Relaxed structures from a DFT study of the aqueous equilibrium [Fe(C3H4N2)2(H2O)4]³⁺ + C3H4N2 ⇌ [Fe(C3H4N2)3(H2O)3]³⁺ + H2O; ligand, in any protonation state: imidazole

They can include metastable forms and fragments. Learned potentials proposed many of the starting structures.

A dissolved species (9 C, 1 Fe, 18 H, 6 N and 3 O atoms, charge +3, sextet), relaxed in B3LYP-D4 in a continuum of water:
37
pbc="F F F"
Fe 0.203 -0.883 0.291
C -0.295 2.625 2.612
C -0.712 1.729 1.665
N 0.228 0.713 1.58
C 1.193 0.994 2.46
N 0.902 2.138 3.094
H -0.735 3.548 2.98
H -1.603 1.744 1.047
H 2.083 0.398 2.643
C -3.178 0.534 -1.833
C -1.828 0.426 -1.639
N -1.606 -0.397 -0.545
C -2.803 -0.777 -0.089
N -3.764 -0.232 -0.846
H -3.763 1.077 -2.569
H -1.013 0.878 -2.195
H -2.985 -1.424 0.765
C 2.372 1.624 -2.347
C 1.728 1.378 -1.166
N 1.302 0.059 -1.164
C 1.685 -0.48 -2.325
N 2.33 0.439 -3.054
H 2.847 2.517 -2.742
H 1.537 2.047 -0.332
H 1.504 -1.503 -2.644
O -0.726 -1.993 1.831
O 2.02 -1.626 1.074
O 0.146 -2.685 -0.808
H 2.765 -1.779 0.467
H -0.663 -2.962 1.797
H -0.718 -3.058 -1.055
H 2.725 0.281 -3.982
H -0.559 -1.733 2.753
H 1.478 2.569 3.816
H -4.766 -0.366 -0.707
H 1.977 -2.396 1.666
H 0.694 -3.426 -0.497

A dissolved species (9 C, 1 Fe, 18 H, 6 N and 3 O atoms, charge +3, sextet), relaxed in B3LYP-D4 in a continuum of water:
37
pbc="F F F"
Fe -0.824 0.137 0.458
C 1.269 2.816 -2.068
C 1.202 1.954 -1.008
N -0.105 1.507 -0.889
C -0.812 2.091 -1.861
N -0.009 2.883 -2.584
H 2.096 3.378 -2.494
H 1.987 1.626 -0.335
H -1.873 1.952 -2.051
C 0.192 -2.769 -2.453
C 0.138 -1.481 -1.996
N -0.494 -1.48 -0.762
C -0.814 -2.747 -0.482
N -0.413 -3.541 -1.483
H 0.599 -3.199 -3.364
H 0.506 -0.569 -2.457
H -1.318 -3.094 0.416
C 2.665 0.307 2.856
C 1.42 0.745 2.494
N 0.956 -0.057 1.463
C 1.905 -0.963 1.209
N 2.943 -0.765 2.032
H 3.365 0.655 3.61
H 0.831 1.567 2.888
H 1.865 -1.744 0.455
O -2.772 0.242 -0.35
O -1.694 -1.07 1.961
O -1.427 1.765 1.662
H -0.303 3.443 -3.384
H -0.539 -4.553 -1.514
H 3.796 -1.323 2.042
H -3.452 0.719 0.155
H -3.191 -0.567 -0.69
H -1.29 -1.068 2.846
H -2.655 -1.01 2.092
H -2.097 1.603 2.347
H -1.654 2.61 1.239

A dissolved species (9 C, 1 Fe, 18 H, 6 N and 3 O atoms, charge +3, sextet), relaxed in B3LYP-D4 in a continuum of water:
37
pbc="F F F"
Fe 0.435 0.796 0.29
C -2.222 0.298 -2.972
C -1.111 -0.048 -2.253
N -0.991 0.827 -1.184
C -2.012 1.686 -1.261
N -2.767 1.389 -2.326
H -2.667 -0.125 -3.869
H -0.402 -0.851 -2.424
H -2.213 2.5 -0.57
C -2.255 -1.711 2.395
C -1.894 -0.965 1.306
N -0.666 -0.377 1.565
C -0.294 -0.762 2.79
N -1.232 -1.565 3.31
H -3.131 -2.321 2.598
H -2.419 -0.816 0.369
H 0.625 -0.48 3.296
C 2.867 -1.993 -1.772
C 2.475 -0.718 -1.468
N 1.471 -0.784 -0.514
C 1.263 -2.077 -0.249
N 2.088 -2.824 -0.992
H 3.615 -2.377 -2.46
H 2.83 0.23 -1.859
H 0.539 -2.482 0.453
O -0.405 2.48 1.248
O 2.007 0.993 1.691
O 1.521 2.202 -0.852
H 2.195 2.74 -0.404
H -0.693 2.402 2.174
H 2.898 0.699 1.436
H -1.19 -1.993 4.234
H -3.607 1.894 -2.607
H 1.043 2.796 -1.455
H 2.129 -3.843 -0.977
H 0.057 3.331 1.168
H 2.113 1.848 2.142

A dissolved species (9 C, 1 Fe, 18 H, 6 N and 3 O atoms, charge +3, sextet), relaxed in B3LYP-D4 in a continuum of water:
37
pbc="F F F"
Fe 0.365 -0.878 0.029
C 1.444 2.528 2.302
C 0.525 1.644 1.807
N 1.199 0.672 1.082
C 2.5 0.968 1.141
N 2.674 2.078 1.869
H 1.335 3.42 2.913
H -0.555 1.639 1.914
H 3.304 0.405 0.673
C 0.195 1.852 -3.207
C 0.491 1.527 -1.912
N 0.21 0.182 -1.722
C -0.248 -0.292 -2.885
N -0.266 0.691 -3.793
H 0.268 2.788 -3.755
H 0.875 2.154 -1.114
H -0.563 -1.315 -3.076
C -3.616 0.372 0.752
C -2.478 0.334 -0.006
N -1.554 -0.48 0.632
C -2.128 -0.923 1.755
N -3.367 -0.425 1.85
H -4.564 0.886 0.612
H -2.259 0.828 -0.947
H -1.669 -1.581 2.488
O -0.374 -2.631 -0.892
O 0.703 -2.108 1.713
O 2.264 -1.537 -0.623
H 3.575 2.514 2.066
H -0.571 0.589 -4.761
H -4.016 -0.612 2.615
H 0.253 -3.347 -1.092
H -1.177 -3.05 -0.538
H 1.429 -1.895 2.323
H 0.713 -3.072 1.587
H 2.445 -1.588 -1.577
H 2.639 -2.339 -0.221

A dissolved species (9 C, 1 Fe, 18 H, 6 N and 3 O atoms, charge +3, doublet), relaxed in B3LYP-D4 in a continuum of water:
37
pbc="F F F"
Fe 0.707 0.376 0.541
C -3.094 1.804 -0.294
C -1.979 1.09 -0.639
N -1.069 1.166 0.406
C -1.629 1.914 1.36
N -2.846 2.309 0.962
H -4.022 1.992 -0.826
H -1.782 0.533 -1.548
H -1.195 2.175 2.32
C 1.037 -0.858 -3.372
C 0.954 -1.114 -2.03
N 0.774 0.091 -1.37
C 0.758 1.054 -2.293
N 0.91 0.508 -3.506
H 1.173 -1.515 -4.226
H 1.011 -2.063 -1.507
H 0.635 2.119 -2.114
C -0.114 -3.528 1.531
C 0.68 -2.414 1.531
N 0.024 -1.412 0.831
C -1.142 -1.914 0.42
N -1.247 -3.185 0.827
H 0.027 -4.515 1.963
H 1.658 -2.263 1.975
H -1.903 -1.401 -0.16
O 2.556 -0.338 0.718
O 1.485 2.198 0.306
O 0.757 0.652 2.513
H -3.478 2.892 1.51
H 0.927 1.029 -4.382
H -2.046 -3.792 0.641
H 2.894 -0.891 -0.008
H 3.249 0.319 0.904
H 0.859 2.936 0.219
H 2.141 2.473 0.971
H 1.01 1.54 2.822
H 1.323 0.03 3.003

A dissolved species (9 C, 1 Fe, 18 H, 6 N and 3 O atoms, charge +3, doublet), relaxed in B3LYP-D4 in a continuum of water:
37
pbc="F F F"
Fe 0.893 0.286 -0.249
C -1.382 -2.545 -2.194
C -0.6 -2.14 -1.146
N -0.276 -0.806 -1.338
C -0.845 -0.417 -2.481
N -1.519 -1.445 -3.012
H -1.843 -3.501 -2.423
H -0.255 -2.707 -0.289
H -0.788 0.572 -2.926
C -2.556 2.489 0.411
C -1.921 1.363 -0.036
N -0.557 1.523 0.159
C -0.378 2.724 0.714
N -1.566 3.324 0.874
H -3.608 2.761 0.438
H -2.351 0.466 -0.465
H 0.567 3.169 1.006
C -0.475 -1.838 3.011
C -0.683 -0.998 1.952
N 0.526 -0.809 1.303
C 1.445 -1.524 1.958
N 0.867 -2.151 2.99
H -1.152 -2.232 3.763
H -1.603 -0.532 1.622
H 2.499 -1.6 1.705
O 2.194 1.358 0.812
O 1.345 1.406 -1.836
O 2.427 -0.897 -0.694
H -2.045 -1.408 -3.885
H -1.7 4.252 1.276
H 1.352 -2.76 3.648
H 2.94 0.863 1.194
H 2.586 2.129 0.365
H 2.281 1.657 -1.93
H 0.828 2.22 -1.958
H 2.221 -1.753 -1.108
H 3.132 -0.496 -1.232

A dissolved species (9 C, 1 Fe, 18 H, 6 N and 3 O atoms, charge +3, doublet), relaxed in B3LYP-D4 in a continuum of water:
37
pbc="F F F"
Fe -0.294 0.845 -0.381
C -2.523 -1.034 2.523
C -2.315 -0.616 1.238
N -1.064 -0.022 1.172
C -0.532 -0.077 2.395
N -1.391 -0.683 3.225
H -3.362 -1.542 2.991
H -2.963 -0.708 0.373
H 0.439 0.306 2.696
C -0.382 -3.001 -1.916
C -0.429 -2.129 -0.864
N -0.302 -0.839 -1.357
C -0.183 -0.936 -2.683
N -0.229 -2.227 -3.043
H -0.446 -4.085 -1.958
H -0.538 -2.343 0.194
H -0.062 -0.119 -3.387
C 3.559 1.032 1.044
C 2.384 1.601 0.637
N 1.503 0.586 0.294
C 2.137 -0.572 0.491
N 3.375 -0.33 0.943
H 4.492 1.468 1.39
H 2.115 2.649 0.565
H 1.739 -1.567 0.326
O -0.351 2.616 0.529
O 0.462 1.827 -1.941
O -2.122 1.213 -1.081
H -1.223 -0.85 4.217
H -0.159 -2.566 -4.002
H 4.062 -1.048 1.17
H -1.066 3.214 0.25
H -0.349 2.634 1.501
H -0.162 2.082 -2.643
H 0.953 2.637 -1.717
H -2.248 2.058 -1.548
H -2.525 0.527 -1.641

A dissolved species (9 C, 1 Fe, 18 H, 6 N and 3 O atoms, charge +3, doublet), relaxed in B3LYP-D4 in a continuum of water:
37
pbc="F F F"
Fe 0.102 -0.879 0.28
C -0.193 2.219 2.972
C -0.761 1.261 2.179
N 0.254 0.583 1.524
C 1.412 1.121 1.917
N 1.168 2.108 2.788
H -0.631 2.956 3.64
H -1.809 1.022 2.04
H 2.404 0.819 1.593
C -3.695 0.153 -0.945
C -2.815 -0.28 0.008
N -1.539 -0.261 -0.536
C -1.653 0.163 -1.798
N -2.939 0.424 -2.065
H -4.773 0.287 -0.924
H -3.006 -0.609 1.023
H -0.85 0.282 -2.518
C 2.188 1.621 -2.257
C 1.291 1.397 -1.248
N 1.213 0.03 -1.033
C 2.041 -0.557 -1.895
N 2.645 0.38 -2.641
H 2.532 2.538 -2.727
H 0.697 2.109 -0.685
H 2.22 -1.625 -1.991
O -0.984 -1.832 1.652
O 1.765 -1.645 1.065
O -0.038 -2.451 -0.948
H 2.318 -2.222 0.511
H -1.254 -2.737 1.42
H -0.917 -2.869 -0.975
H 3.332 0.193 -3.371
H -0.599 -1.881 2.544
H 1.884 2.676 3.24
H -3.291 0.765 -2.959
H 1.679 -2.09 1.925
H 0.599 -3.172 -0.804

A dissolved species with 12 outer waters (9 C, 1 Fe, 42 H, 6 N and 15 O atoms, charge +3, sextet), relaxed in B3LYP-D4 in a continuum of water:
73
pbc="F F F"
Fe 0.837 -0.802 -0.097
C 1.839 -4.916 0.453
C 1.519 -3.67 0.924
N 1.327 -2.826 -0.156
C 1.529 -3.546 -1.258
N 1.838 -4.809 -0.922
H 2.063 -5.85 0.961
H 1.414 -3.326 1.948
H 1.462 -3.181 -2.279
C 0.456 -0.594 4.158
C 1.205 -0.602 3.01
N 0.36 -0.817 1.935
C -0.874 -0.935 2.432
N -0.848 -0.806 3.766
H 0.733 -0.464 5.2
H 2.275 -0.476 2.886
H -1.776 -1.108 1.853
C 5.077 -0.331 0.317
C 3.962 -1.075 0.035
N 2.841 -0.293 0.252
C 3.271 0.901 0.656
N 4.612 0.907 0.709
H 6.137 -0.566 0.277
H 3.891 -2.103 -0.305
H 2.648 1.753 0.912
O -1.111 -1.309 -0.538
O 1.183 -0.583 -2.131
O 0.309 1.171 -0.105
H 2.036 -5.561 -1.582
H -1.675 -0.858 4.392
H 5.185 1.701 0.991
H -1.705 -0.511 -0.662
H -1.245 -1.848 -1.372
H 1.952 0.013 -2.362
H 0.391 -0.226 -2.62
H 0.148 1.636 0.76
H 0.739 1.821 -0.722
O -2.647 0.768 -1.123
H -2.687 1.515 -0.48
H -3.574 0.467 -1.291
O -1.581 -2.434 -2.896
H -2.553 -2.588 -2.903
H -1.462 -1.558 -3.316
O 1.54 3.069 -1.542
H 1.519 3.697 -0.78
H 1.003 3.482 -2.234
O -2.608 2.851 0.716
H -2.258 3.651 0.242
H -3.465 3.116 1.082
O -0.28 2.539 2.093
H -0.262 2.083 2.948
H -1.228 2.641 1.832
O -3.041 -0.936 5.535
H -3.735 -0.277 5.374
H -3.509 -1.787 5.535
O -1.418 4.976 -0.497
H -0.511 4.923 -0.119
H -1.302 4.843 -1.45
O 1.057 4.527 0.715
H 0.714 3.886 1.379
H 1.566 5.19 1.205
O 3.126 1.14 -2.736
H 2.752 1.912 -2.256
H 3.969 0.945 -2.299
O -1.058 0.307 -3.311
H -1.644 0.647 -2.591
H -1.045 0.983 -4.004
O -5.1 -0.297 -1.648
H -4.894 -1.162 -2.071
H -5.633 0.182 -2.301
O -4.36 -2.759 -2.755
H -4.608 -3.493 -2.169
H -4.792 -2.961 -3.6

A dissolved species with 12 outer waters (9 C, 1 Fe, 42 H, 6 N and 15 O atoms, charge +3, doublet), relaxed in B3LYP-D4 in a continuum of water:
73
pbc="F F F"
Fe -0.917 0.057 -0.211
C -4.034 -2.611 -0.723
C -3.157 -1.911 0.061
N -2.359 -1.133 -0.761
C -2.745 -1.359 -2.015
N -3.753 -2.245 -2.021
H -4.817 -3.322 -0.476
H -3.056 -1.906 1.14
H -2.324 -0.904 -2.905
C -4.108 2.631 0.508
C -3.607 1.413 0.124
N -2.231 1.442 0.268
C -1.914 2.657 0.722
N -3.025 3.393 0.877
H -5.126 3.008 0.55
H -4.14 0.539 -0.23
H -0.911 3.01 0.932
C -0.999 -0.817 3.85
C -1.315 -0.006 2.789
N -0.886 -0.621 1.627
C -0.332 -1.779 1.983
N -0.386 -1.925 3.315
H -1.156 -0.696 4.918
H -1.807 0.959 2.789
H 0.099 -2.514 1.313
O 0.543 1.27 0.293
O -0.81 0.76 -2.059
O 0.356 -1.288 -0.737
H -4.225 -2.588 -2.857
H -3.051 4.374 1.216
H 0.048 -2.727 3.807
H 1.097 1.014 1.083
H 1.152 1.436 -0.469
H 0.09 1.099 -2.25
H -1.461 1.475 -2.313
H 0.406 -1.565 -1.702
H 1.266 -1.299 -0.32
O 1.882 1.557 -2.05
H 2.704 1.029 -1.858
H 2.176 2.462 -2.234
O 2.69 -1.372 0.508
H 2.542 -0.741 1.252
H 2.781 -2.263 0.918
O 2.763 -3.877 1.734
H 3.674 -4.167 1.906
H 2.417 -4.531 1.104
O -2.525 2.651 -2.786
H -3.327 2.62 -2.238
H -2.842 2.52 -3.694
O 4.216 -1.187 -3.969
H 5.002 -0.828 -4.408
H 4.239 -0.818 -3.055
O 3.982 -0.046 -1.461
H 4.772 0.387 -1.103
H 3.619 -0.598 -0.721
O 4.039 2.381 2.871
H 3.761 3.292 2.684
H 4.828 2.249 2.321
O -3.177 6.056 1.791
H -2.765 6.205 2.657
H -2.752 6.703 1.206
O 1.233 -4.083 4.113
H 1.78 -4.075 3.296
H 0.856 -4.976 4.154
O 2.097 0.572 2.328
H 1.643 0.369 3.16
H 2.801 1.236 2.545
O 0.439 -2.047 -3.241
H 0.904 -1.333 -3.756
H 0.983 -2.84 -3.361
O 1.759 -0.037 -4.504
H 1.736 0.625 -3.786
H 2.669 -0.417 -4.44
